First-principles data

formula, system, theory, result
Heusler Fe2MnSi, -2.4% [111] uniaxial strain, PBEsol, density of states within about 0.2 eV of the Fermi energy 0.989 states/eV per atom; average Fermi velocity 1.315 10⁵ m/s; near-E_F spin polarization 97.99 %; maximum spin magnetic moment on a single atom 2.355 Bohr magnetons; energy relative to the unstrained structure 9.236 meV/atom; tension-positive uniaxial stress -11.96 GPa
chalcopyrite-type zinc tin antimonide, under biaxial strain of -1.2% in the (001) plane, PBEsol, average volume per atom 30.7 Å³/atom